gaseous NiF, name: nickel monofluoride / G0W0@ωB97X-D3(BJ)//ωB97X-D3(BJ) (remark: not checked against measurements) / BE of occupied level 1 (levels counted from the highest, degeneracies grouped): 8.9 eV / BE of occupied level 2 (levels counted from the highest, degeneracies grouped): 9.4 eV / BE of occupied level 3 (levels counted from the highest, degeneracies grouped): 9.8 eV / BE of occupied level 4 (levels counted from the highest, degeneracies grouped): 10.3 eV / BE of occupied level 5 (levels counted from the highest, degeneracies grouped): 12.4 eV / BE of occupied level 6 (levels counted from the highest, degeneracies grouped): 12.5 eV
Ca-Sn codoped zincblende GaN with 12.5% and 12.5% of the cations replaced, respectively, stress-free, one quasi-random Ga36Ca6Sn6N48 cell / r2SCAN+rVV10 / volume per cation: 24.88 Å³
SiMe3Cl adsorbed on GaN(10-10), with one NH2 on each top Ga and one H on each top N, coverage 1.01 per nm², intact / r2SCAN+rVV10 / Q_Bader(adsorbate), net: -0.01 e / vacuum level shift upon adsorption: 0.01 eV
polar o-phase (Pca21) Hf0.5Zr0.5O2 (011) film with 8 layers of metal ions and vacuum on both sides, polar axis c, Hf and Zr in alternate planes, at +1.5% biaxial strain, bare / one-shot HSE06 on r2SCAN+rVV10 orbitals and geometries (remark: not checked against measurements) / E_bulk(parent crystal, same strain) − E_bulk(monoclinic P21/c, unstrained): 82.8 meV per cation
MgZnSe2 (space group P-4m2), Sb on Se's site, an ordered alloy / DD-RSH-CAM (remark: this method missed its lab check on levels) / zero-phonon energy for hole capture at a centre of charge -1: 2.00 eV / structural relaxation energy after a defect of charge -1 captures a hole: 0.49 eV / mean phonon energy ħω for hole capture at q = -1: 29 meV / lower-bound Huang-Rhys factor for capture of a hole by the defect with charge -1: 16.7 / crossing-point barrier for nonradiative multiphonon hole capture by the center in charge state -1: 1.16 eV / peak emission energy E_em for hole capture at charge -1 (if radiative): 1.51 eV
amorphous oxide of Ga and Zn in the atomic ratio 1:5, O atom (bonded to 4 Zn; 2.87 Å from the defect) at an O vacancy holding one H (charge -1; as H on metal; the missing O was bonded to 2 Ga and 1 Zn; nearest metals Ga at 1.6 Å, Zn at 2.0 Å, Ga at 2.9 Å, Zn at 3.0 Å and Zn at 3.3 Å) / r²SCAN (remark: such values missed their lab check; a learned potential made the glass; metals trap two of the electrons, and in HSE06 such forms are almost never as stable as charge +1) / ¹⁷O NMR quadrupolar coupling parameter C_Q: 2.48 MHz / η (EFG): 0.56
α-cristobalite SiO2(101) with 4.9 Q³ silanols/nm², C atom (in C5H15N2Si; bonded to 3 H and N; one of 4 alike) of the adsorbed product of the step O-H* + SiMe2(NMe2)2 → O-SiMe(NMe2)2* + CH4, coverage 0.61 per nm² / r2SCAN ΔSCF on r2SCAN+rVV10 geometries (remark: not checked against measurements; the product may have lower forms) / C 1s core-electron binding energy shift (ΔCEBE) from C with 3 H and one N as bonded neighbors in an isolated Me2Si(NMe2)2 molecule: 0.07 eV
zinc-blende SiGe (space group F-43m), point defect Pt_{Si}, an ordered alloy, charge +1, spin 1/2, about C3v symmetry, nucleus: Si with 4 Ge at 2.39 to 2.41 Å, 4.02 Å from the atom with the most spin, mean of 3 alike / HSE (remark: sensitive to the k-mesh; the isotropic part lacks core polarization) / ²⁹Si isotropic hyperfine coupling constant: -24.0 MHz / b(²⁹Si) (A∥ = a + 2b): -5.16 MHz
hydrolytic cleavage by H3O⁺(aq) of the Si–O bond in Si(OH)2F-OH, 3 further explicit waters, etchant at 1 mol/L, associative path / LC-ωPBE-D3(BJ)/SMD//B3LYP-D4 (remark: this method missed its lab check; in ωB97M-V/SMD it lies below a neighboring minimum, so is no barrier from that side; probably too high, as the hydronium must stay beside the bond) / first transition-state free energy referenced to the reactants at infinite separation (silicon–oxygen bond formation, 25 °C): 66.1 kJ mol⁻¹ / Gibbs free energy of the second transition state (H transfer) relative to the separated reactants at 25 °C: 58.7 kJ mol⁻¹ / ΔG‡ for H transfer via TS3 measured from the separated reactants at 25 °C: 59.7 kJ mol⁻¹
*Rh(CH2CHCH2)(CO)2 → *Rh(CH2CHCH)(CO)2 + *H on NH*-precovered Rh(211), 7.5 NH* nm⁻², 1.07 nm² cell / optB88-vdW//rev-vdW-DF2 (remark: the same calculation in rev-vdW-DF2 missed its lab check on clean surfaces' barriers; the layer rearranges into a higher form than its reference, and a lower one may exist; it binds differently on the clean surface) / transition-state destabilisation relative to the clean surface, both energies referenced to the gas (positive = less stable): 2.79 eV
ZnTe (F-43m) at a substitutional Cu doping level of 5.6×10²⁰ cm⁻³ (Zn-site dopant fraction x = 3.12%), periodic array of neutral dopants, at the undoped r2SCAN+rVV10 lattice, no spin-orbit coupling / r²SCAN (remark: the same calculation in HSE06 missed its lab check) / theoretical energy gap change of the dopant-free host with an equal number of holes in a homogeneous neutralizing background: 0.010 eV / optical bandgap increase of the undoped host with as many holes in a homogeneous neutralizing background: 0.300 eV / optical mass m_opt with the acceptors replaced by host atoms and jellium at the same hole count: 0.525 mₑ / unscreened ħω_p (undoped host, same hole concentration in jellium): 1.21 eV
monoclinic HfO2, Lu_{Hf}–Ti_{Hf} center, charge -1, atom: O with 1 Ti at 1.83 Å, 1 Hf at 2.15 Å and 1 Lu at 2.21 Å, 1.8 Å from the defect / PBEsol ΔSCF on r2SCAN geometries (remark: such values missed their lab check) / O 1s XPS chemical shift vs. the equivalent site in the defect-free crystal: -0.20 eV / O 1s core-level shift with respect to the site-averaged pristine bulk value: -0.43 eV
slab model of the tetragonal Hf0.5Zr0.5O2 (101) surface (P42/nmc, free-standing, 6 cation layers), indexed on a 3.6 × 3.6 × 5.2 Å cell, Hf and Zr in alternate planes, with 2 H2O taken up on each face, doped with 1 Si for Hf per 45 Å² cell, dopants in the outermost cation layer at the face with the higher vacuum level before doping / LDA on r2SCAN+rVV10 geometries (remark: the same calculation in r2SCAN+rVV10 missed its lab check) / silicon segregation energy ΔE_seg (zero at the film center, negative = more stable): -0.342 eV per Si
corundum (Al2O3), La_{Al}–Cu_{i} center, charge +3, spin 1, about C1 symmetry, nucleus: O with 1 Cu at 1.92 Å and 4 Al at 1.93 to 2.14 Å, 1.92 Å from the atom with the most spin / PBEsol on HSE06 geometries / a_iso(¹⁷O): -14.9 MHz / A_dip(¹⁷O) (A∥ = A_iso + 2A_dip): -13.9 MHz / N↑ − N↓ in the atom's Voronoi cell: 0.158 electrons
interstitial Ti near the interface of SiO2 on Si(001) (model 2), 1.0 Å into the Si from interface 1, bonded to 3 O + 1 Si at charge +2, bonded to 3 O + 1 Si at charge -1 / HISS (remark: one site in one model; one charge is only metastable; not converged with the cell's size) / +2/+1 CTL with respect to the VBM of Si: -1.10 eV
4H-SiC (space group P63mc), S on C's site next to Ti on Si's site, in its lowest form at each charge / DD-r2SCAN (remark: not checked against measurements) / donor level (0/+1) above E_v: 2.86 eV / pressure derivative of the (+1/0) level position above the valence-band maximum: 6 meV/GPa / shift per unit pressure of the (+1/0) trap depth measured from the conduction band edge, E_C − E_T: -3 meV/GPa